Calculated properties

- VFeAs2 [#60]: r²SCAN density 7.03 g/cm³, energy above competing phases 21 meV/atom, cohesive energy 4.13 eV/atom, states at Fermi level 0.39 per eV per atom
- NaZnP [#129]: r²SCAN density 3.55 g/cm³, energy above competing phases 21 meV/atom, cohesive energy 2.51 eV/atom
- Ga [#64]: r²SCAN density 6.03 g/cm³, energy above competing phases 0 meV/atom, cohesive energy 2.84 eV/atom, states at Fermi level 0.16 per eV per atom [observed: density 5.904 g/cm³ (orthorhombic, 302.8 K, solid), cohesive energy 2.82 eV per atom (heat of atomization)]
- Ag5Ga2 [#15]: r²SCAN density 9.51 g/cm³, energy above competing phases 23 meV/atom, cohesive energy 2.85 eV/atom, states at Fermi level 0.26 per eV per atom
- ordered Sn0.5Ge0.5Se [#26]: r2SCAN+rVV10 density 5.73 g/cm³, energy above competing phases 21 meV/atom, cohesive energy 3.57 eV/atom
- Mn6Fe7 [#139]: r²SCAN density 7.12 g/cm³, energy above competing phases 20 meV/atom, cohesive energy 3.98 eV/atom, states at Fermi level 0.70 per eV per atom
- YPt7Sb2 [#139]: r²SCAN density 15.22 g/cm³, cohesive energy 5.51 eV/atom, states at Fermi level 0.27 per eV per atom
- UAu2 [#191]: r²SCAN density 16.73 g/cm³, energy above competing phases -100 meV/atom, cohesive energy 4.59 eV/atom, states at Fermi level 0.39 per eV per atom
- CaBi4O9 [#36]: r²SCAN density 8.33 g/cm³, energy above competing phases 1 meV/atom, cohesive energy 4.06 eV/atom
- ZnWO4 [#13]: r²SCAN density 7.90 g/cm³, energy above competing phases -55 meV/atom, cohesive energy 5.59 eV/atom [observed: density 7.872 g/cm³ (wolframite, 298 K, X-ray diffraction)]
- pyrochlore Sm2Hf2O7: HSE06 density 8.63 g/cm³, energy above competing phases -33 meV/atom
- TbP3S6 [#11]: r2SCAN+rVV10 density 3.38 g/cm³, energy above competing phases 212 meV/atom
- Ca3Mg7Sn4 [#12]: r²SCAN density 3.52 g/cm³, energy above competing phases 52 meV/atom, cohesive energy 2.66 eV/atom, states at Fermi level 0.31 per eV per atom
- Sc2Te3 [#70]: r2SCAN+rVV10 density 5.29 g/cm³, energy above competing phases -51 meV/atom, cohesive energy 4.63 eV/atom [observed: Sc2Te3 (hexagonal): density 5.29 g/cm³ (298 K); Sc2Te3 (phase not stated): cohesive energy 4.38 eV per atom (heats of formation)]
- hübnerite (MnWO4): r2SCAN+U+rVV10 density 7.31 g/cm³, energy above competing phases -100 meV/atom [observed: density 7.2 g/cm³]
- TiWCu [#129]: r²SCAN density 11.21 g/cm³, energy above competing phases -8 meV/atom, cohesive energy 5.64 eV/atom, states at Fermi level 0.51 per eV per atom
- Ti6Ni7Ga16 [#225]: BEEF-vdW density 7.06 g/cm³, energy above competing phases 40 meV/atom, states at Fermi level 0.33 per eV per atom
- BiIn4Te3 [#139]: r2SCAN+rVV10 density 7.33 g/cm³, energy above competing phases 27 meV/atom, cohesive energy 2.87 eV/atom, states at Fermi level 0.35 per eV per atom
- GeMoO2 [#13]: r2SCAN+U density 6.15 g/cm³, energy above competing phases 210 meV/atom, states at Fermi level 0.14 per eV per atom
- YFe2Co2B [Cmmm]: r²SCAN density 7.06 g/cm³, energy above competing phases 127 meV/atom, cohesive energy 5.04 eV/atom, states at Fermi level 0.52 per eV per atom
- NaBaAlH6 [#216]: r²SCAN density 2.83 g/cm³, energy above competing phases 4 meV/atom, cohesive energy 2.71 eV/atom
- Ba17Ca9CrO27 [#8]: PBE0 density 5.36 g/cm³, energy above competing phases 109 meV/atom
- Cu2ZnGeTe2Se2 [#5]: r2SCAN+rVV10 density 5.86 g/cm³, energy above competing phases 37 meV/atom, cohesive energy 3.35 eV/atom
- Hf2NbSi2 [P4/mbm]: r²SCAN density 9.75 g/cm³, energy above competing phases -23 meV/atom, cohesive energy 6.56 eV/atom, states at Fermi level 0.34 per eV per atom
- ZrP2 [Pnma], no spin: r²SCAN density 5.03 g/cm³, cohesive energy 5.24 eV/atom, states at Fermi level 0.127 per eV per atom [observed: ZrP2 (Pnma): density 5.098 g/cm³ (X-ray)]
- DyFe5B2 [#71]: r²SCAN density 8.21 g/cm³, energy above competing phases 24 meV/atom, states at Fermi level 0.37 per eV per atom
- ordered HgSe0.8S0.2 [#160]: r2SCAN+rVV10 density 7.93 g/cm³, energy above competing phases 32 meV/atom, cohesive energy 1.98 eV/atom, states at Fermi level 0.01 per eV per atom
- NbV2Te6 [#12]: r2SCAN+rVV10 density 6.80 g/cm³, energy above competing phases 64 meV/atom, cohesive energy 4.00 eV/atom, states at Fermi level 0.38 per eV per atom
- Y12Ni6Pb [Im-3]: r2SCAN+rVV10 density 5.90 g/cm³, energy above competing phases -7 meV/atom, cohesive energy 4.82 eV/atom, states at Fermi level 0.84 per eV per atom
- Sc8As4S3 [#12]: PBEsol density 4.30 g/cm³, energy above competing phases 50 meV/atom, states at Fermi level 0.44 per eV per atom
- HgCd4Ga2Se8 [#119]: r2SCAN+rVV10 density 5.84 g/cm³, energy above competing phases 27 meV/atom, cohesive energy 2.89 eV/atom
- CdSb4Te7 [#164]: optB86b-vdW density 6.54 g/cm³, energy above competing phases 7 meV/atom